{"formula": "orthorhombic Ni5La2Si4", "sg": "Fmmm", "xc": "PBE", "net moment [μB per atom]": 0.00}
{"formula": "rhombohedral NiCoV2Si2", "sg": "R3m", "xc": "LDA", "net moment [μB per atom]": 0.00}